PBE gives La2Co2O3Se2 in I4/mmm (treated as non-magnetic) (remark: doubtful) a density of states within about 0.2 eV of the Fermi level of 0.448 states/eV per atom.
LAK predicts that Pt5PdGe2Si in Amm2 (+3% uniaxial strain along [010]) has a density of states within about 0.2 eV of the Fermi level of 0.200 states/eV per atom.
optB88-vdW gives Ru in Fm-3m a density of states within about 0.2 eV of the Fermi level of 1.140 states/eV per atom, a mean Fermi velocity of 6.640 10⁵ m/s, a shear modulus (Hill average) of 181.5 GPa, a Young's modulus (Hill average) of 454.1 GPa, an elastic constant C11 of 462.4 GPa and an elastic constant C12 of 225.3 GPa. Experimentally, Ru (P63/mmc) has a shear modulus of 168.6 GPa and a Young's modulus of 412 GPa.
PBEsol gives ZnGeAs2 in R3m (+3.6% [1-100]/[0001] shear strain) (remark: doubtful: the k-mesh, or the interpolation on it, may be too coarse) a density of states within about 0.2 eV of the Fermi level of 0.159 states/eV per atom and a mean Fermi velocity of 4.817 10⁵ m/s.
r²SCAN gives BiRuO3 in R3c (-3% isotropic strain within the (0001) plane) a density of states within about 0.2 eV of the Fermi level of 0.676 states/eV per atom, an energy relative to the unstrained cell of 16.52 meV/atom and a mean in-plane stress, positive in tension of -5.941 GPa.
PBEsol gives MnFeCo3Ni3 in R-3m (+0.8% isotropic strain within the (0001) plane) a density of states within about 0.2 eV of the Fermi level of 1.198 states/eV per atom, a spin polarisation near the Fermi level of -16.06 %, a largest spin moment on one atom of 2.740 μB, an energy relative to the unstrained cell of 1.814 meV/atom and a mean in-plane stress, positive in tension of 3.667 GPa.
PBE gives LaBiFe2O6 in R32 (no spin) a density of states within about 0.2 eV of the Fermi level of 1.204 states/eV per atom.
PBEsol gives CoNiAl2 in P21 (at 3 GPa) a density of states within about 0.2 eV of the Fermi level of 0.756 states/eV per atom.
PBE predicts that a 2D sheet of MoZrTaTe6 has a density of states within about 0.2 eV of the Fermi level of 0.598 states/eV per atom, a spin polarisation near the Fermi level of -20.67 % and a largest spin moment on one atom of 0.319 μB.
PBEsol gives Fe3Co in Pm-3m (using the Fe3Pt cell parameters) a density of states within about 0.2 eV of the Fermi level of 1.331 states/eV per atom, a mean Fermi velocity of 2.460 10⁵ m/s, a spin polarisation near the Fermi level of -74.04 %, a largest spin moment on one atom of 2.641 μB and a Drude plasma energy (mean over directions) of 5.606 eV.
PBEsol predicts that Co3Ag3Sb2 in P4mm has a density of states within about 0.2 eV of the Fermi level of 0.983 states/eV per atom, a spin polarisation near the Fermi level of -55.46 % and a largest spin moment on one atom of 1.592 μB.
LDA predicts that a 2D sheet of MoSnS4 has a density of states within about 0.2 eV of the Fermi level of 0.404 states/eV per atom.
PBEsol predicts that Pd2AuHg in Fm-3m has a density of states within about 0.2 eV of the Fermi level of 0.293 states/eV per atom and a mean Fermi velocity of 8.083 10⁵ m/s.
r2SCAN+D4 predicts that T′-phase La2CuO4 (+2.25% [100]/[001] shear strain) (remark: doubtful) has a density of states within about 0.2 eV of the Fermi level of 0.105 states/eV per atom.
optB88-vdW gives BeFeNi2 in P4/mmm (+2.25% biaxial (001) strain at constant perpendicular cell length) a density of states within about 0.2 eV of the Fermi level of 0.553 states/eV per atom, a spin polarisation near the Fermi level of -24.79 % and a largest spin moment on one atom of 2.740 μB.
PBEsol predicts that Pb4C3Ge in P-4m2 (+3% biaxial (001) strain at constant perpendicular cell length) (remark: doubtful) has a density of states within about 0.2 eV of the Fermi level of 0.185 states/eV per atom and an energy relative to the unstrained cell of 17.32 meV/atom.
r²SCAN predicts that AgGd2Ge2 in P4/mbm has a density of states within about 0.2 eV of the Fermi level of 0.375 states/eV per atom, a spin polarisation near the Fermi level of -18.51 % and a largest spin moment on one atom of 6.858 μB.
PBEsol gives L12 AuCu3 a density of states within about 0.2 eV of the Fermi level of 0.311 states/eV per atom.
PBEsol gives Fe3PdN in Pm-3m a density of states within about 0.2 eV of the Fermi level of 0.880 states/eV per atom, a spin polarisation near the Fermi level of -58.79 % and a largest spin moment on one atom of 2.504 μB.
LDA gives ScZnTlC2 in P-4m2 (under 15 GPa) (remark: doubtful) a density of states within about 0.2 eV of the Fermi level of 0.088 states/eV per atom.
PBEsol gives NbW2Mo in Cmm2 a density of states within about 0.2 eV of the Fermi level of 0.417 states/eV per atom and a mean Fermi velocity of 7.296 10⁵ m/s.
GFN1-xTB (tight binding) gives Si2CGe in P-4m2 (+2% biaxial strain in the (001) plane, other dimensions held) a density of states within about 0.2 eV of the Fermi level of 0.078 states/eV per atom, an energy relative to the unstrained cell of 11.19 meV/atom and a mean in-plane stress, positive in tension of 5.334 GPa.
PBEsol predicts that Au in Fm-3m has a density of states within about 0.2 eV of the Fermi level of 0.284 states/eV per atom and a mean Fermi velocity of 13.36 10⁵ m/s.
PBE predicts that VMo2TaC4 in R3m has a density of states within about 0.2 eV of the Fermi level of 0.510 states/eV per atom.
PBEsol gives L12 TiPd3 (remark: doubtful) a density of states within about 0.2 eV of the Fermi level of 0.324 states/eV per atom and a mean Fermi velocity of 2.519 10⁵ m/s.
PBE gives TaWC in P3m1 a density of states within about 0.2 eV of the Fermi level of 0.337 states/eV per atom and a mean Fermi velocity of 6.568 10⁵ m/s.
PW91 gives a 2D sheet of TaWS4 (ε = +4.5% along the shortest lattice translation, zero transverse strain) a density of states within about 0.2 eV of the Fermi level of 0.380 states/eV per atom.
PBE gives HfB2 in P6/mmm (using the NbB2 cell parameters) a density of states within about 0.2 eV of the Fermi level of 0.098 states/eV per atom.
LDA gives Cd3SiS in P3m1 (using the Ca3SiS cell parameters) a density of states within about 0.2 eV of the Fermi level of 0.254 states/eV per atom.
r²SCAN predicts that B2 AuCd (+2.4% isotropic strain within the (001) plane) has a density of states within about 0.2 eV of the Fermi level of 0.244 states/eV per atom, a mean Fermi velocity of 15.35 10⁵ m/s, an energy relative to the unstrained cell of 2.384 meV/atom and a mean in-plane stress, positive in tension of 0.861 GPa.
PBE+D3(BJ) gives TiSe2 in P63/mmc (under 2 GPa) (remark: doubtful) a density of states within about 0.2 eV of the Fermi level of 0.317 states/eV per atom.
PBEsol gives hcp Tl (under 3 GPa) a density of states within about 0.2 eV of the Fermi level of 0.423 states/eV per atom and a mean Fermi velocity of 11.40 10⁵ m/s.